Computed values

A15 Nb3Te, N atom occupying a Te lattice site (N_{Te}), 1 in every 8 substituted by rev-vdW-DF2 -> electronic density of states near the Fermi level (within about 0.4 eV) 0.574 states/eV per atom
Heusler TiCo2Al, Cu atom occupying a Ti lattice site (Cu_{Ti}), dopant: Cu, 25% by PBEsol+SOC -> electronic density of states near the Fermi level (within about 0.4 eV) 0.695 states/eV per atom, total spin moment per cell 0.002 Bohr magnetons, largest single-site spin moment (m_max) 0.000 Bohr magnetons
TiSi2-type TiGe2, (010) face, thickness t = 6.4 Å by DFT (PBEsol) -> electronic density of states near the Fermi level (within about 0.2 eV) 0.510 states/eV per atom
HfPt2S3Se3, N substituting for S (site 2 of 3) in a sheet, 1 in 9 by HSE06 hybrid DFT -> computed largest gap near E_F 0.977 eV, computed occupied-unoccupied gap 0.977 eV, total spin moment per cell 1 Bohr magnetons, largest single-site spin moment (m_max) 0.616 Bohr magnetons
MAX-phase Ti2GaN, Hf atom occupying a Ti lattice site (Hf_{Ti}), 1 in every 16 substituted by r2SCAN+rVV10 (remark: doubtful: it includes the strain energy of another functional's geometry) -> substitution energy E_sub 0.4 eV
ordered Cs1.5Rb0.5NiBi2 (Amm2) by HSE06 hybrid DFT -> computed band gap E_g 0.9 eV
ordered In0.25Ga0.75P0.25Sb0.75 (P1), As atom occupying a Sb lattice site (As_{Sb}) (next to 3 Ga and 1 In), 1 in every 12 substituted by DFT (PBEsol) -> electronic density of states near the Fermi level (within about 0.4 eV) 0.074 states/eV per atom
Ni6In2SnSb (P2), Pb atom occupying an In lattice site (Pb_{In}) (site 2 of 2), 1 in every 6 substituted by optB88-vdW -> electronic density of states near the Fermi level (within about 0.4 eV) 0.591 states/eV per atom
LaIr (P63/mmc) by HSE06 hybrid DFT -> electronic density of states near the Fermi level (within about 0.2 eV) 0.304 states/eV per atom, Fermi-surface average of v_F 5.355 10⁵ m/s
Ga4N2PAs (Amm2) by PBEsol+D3 -> computed occupied-unoccupied gap 0.000 eV
Ca4SnP (P4/mmm), neutral Ca antisite on the Sn site (Ca_{Sn}), 24 atoms per supercell, pure elements as reference by r2SCAN+SOC (remark: doubtful: it includes the strain energy of another functional's geometry) -> E_f 5.8 eV
MgHf12In3 (P4/mmm) by rev-vdW-DF2 -> electronic density of states near the Fermi level (within about 0.4 eV) 0.861 states/eV per atom
LaFe2PN (Cmcm) by SCAN (remark: doubtful: it includes the strain energy of another functional's geometry) -> E_form -0.8 eV/atom
W2TiMoS8 (P3m1) by HSEsol -> electronic density of states near the Fermi level (within about 0.4 eV) 0.091 states/eV per atom
Ti3MoCo2Si3 (Amm2), Mn atom occupying a Ti lattice site (Mn_{Ti}) (site 2 of 2), 1 in every 12 substituted by DFT (PBEsol) -> electronic density of states near the Fermi level (within about 0.4 eV) 0.609 states/eV per atom, spin polarisation of the electronic states near the Fermi level 3.40 %, largest single-site spin moment (m_max) 2.064 Bohr magnetons
Mg2RhBiO6 (R3) by r2SCAN-L -> computed largest gap near E_F 0.830 eV, computed occupied-unoccupied gap 0.026 eV